Calculated properties

Crystal & System & Theory & Elastic strain energy [meV per atom] & Average in-plane stress (tensile positive) [GPa] \\
\hline
chalcopyrite AgGaTe$_2$ & +1.5% biaxial strain parallel to (001) & MACE-MPA-0 (machine-learned potential) & 1.625 & 0.544 \\